With PBEsol, we obtain for LaYMo2N6 (space group Pm) a minimum optical phonon frequency ω_min at the Γ point (imaginary modes negative) of 49.36 1/cm.

Calculations on ordered Si0.375Ge0.625 (space group Amm2) with GFN1-xTB (tight binding) yield a minimum optical phonon frequency ω_min at the Γ point (imaginary modes negative) of 56.93 1/cm.

With SevenNet-l3i5 (machine-learned potential), we obtain for NaTl2AlF6 (space group Fm-3m) (remark: without LO-TO splitting) an ω_max(Γ) of 517 1/cm.

Calculations on CaAg3Si2 (space group Cmmm) with PBEsol yield a minimum optical phonon frequency ω_min at the Γ point (imaginary modes negative) of 50.56 1/cm.

With rev-vdW-DF2, we obtain for WTaTiC3 (space group P-6) a minimum optical phonon frequency ω_min at the Γ point (imaginary modes negative) of 93.50 1/cm.

Calculations on CuAg2Al3S6 (space group C2) with r2SCAN yield an average high-frequency dielectric constant of 5.528 and an orientationally averaged refractive index in the long-wavelength limit of 2.351.

Calculations on Al3As2P (space group Imm2) with MACE-MPA-0+D3(BJ) (machine-learned potential) yield a minimum optical phonon frequency ω_min at the Γ point (imaginary modes negative) of 99.76 1/cm.

With HSE06, we obtain for Ti3MoGa2 (space group P4/mmm) (remark: doubtful: it includes the strain energy of another functional's geometry) a heat of formation of -0.43 eV atom⁻¹.

With rVV10, we obtain for ordered Ba0.5Sr0.5PdGaSn2 (space group Amm2) (remark: doubtful: it includes the strain energy of another functional's geometry) a heat of formation of -0.58 eV atom⁻¹.

With r2SCAN, we obtain for Lu2BiSbO6 (space group R3) (-0.5% biaxial strain in the (0001) plane) an ε(0) of 9.9.

With HISS, we obtain for ordered In0.75Al0.25P (space group Pmm2) a mean atomic volume of 23.8 Å³/atom.

Calculations on rock salt NaF (space group Fm-3m) with HSE06 yield a calculated energy gap of 8.63 eV. Measurements on it find a band gap of 11.5 eV (approximate value).